First-principles data

r2SCAN gives the Sc2GeTe (10-17) surface in R-3m a work function of 4.47 eV.
GW (G0W0@r²SCAN) gives TeSeO4 in Ima2 (start: r²SCAN) a calculated band gap of 5.01 eV.
r2SCAN predicts that Zr5Mn in Cmmm has a net magnetic moment of 0.00 μB/atom.
r2SCAN predicts that RuIrO4 (ruthenium iridium oxide) in Cmmm has a density of 9.39 g/cm³, an energy above competing phases of -4 meV/atom, a cohesive energy of 5.21 eV/atom and a states at Fermi level of 0.35 per eV per atom.
r²SCAN+rVV10 predicts that Ga2CuAsTe2 in Cm has a net magnetic moment of 0.00 μB/atom.
r²SCANh predicts that Bi23Ge2AsO40 in P1 has a calculated band gap of 3.60 eV.
r²SCAN+rVV10 gives LaZnGa intermetallic in P6_3/mmc a density of 6.56 g/cm³, an energy above competing phases of 25 meV/atom, a cohesive energy of 3.58 eV/atom and a states at Fermi level of 0.39 per eV per atom.
r²SCAN+rVV10 predicts that CuCdGaS3 (copper cadmium gallium sulfide) in C222_1 has a density of 4.64 g/cm³, an energy above competing phases of 22 meV/atom and a cohesive energy of 3.66 eV/atom.